First-principles data

[LAK on r2SCAN geometries] amorphous InGaZnO4 (cooled at 270 K/ps), O atom (bonded to 2 In, 1 Ga and 1 Zn; 2.63 Å from the defect) at an O vacancy holding two H (charge +2; as one H on metal and a hydroxyl; the missing O was bonded to 2 In, 1 Ga and 1 Zn; nearest metals Ga at 1.7 Å, Zn at 2.2 Å, In at 2.3 Å, In at 2.3 Å and In at 3.7 Å) (remark: such values missed their lab check; a learned potential made the glass): C_Q(¹⁷O) = 0.65 MHz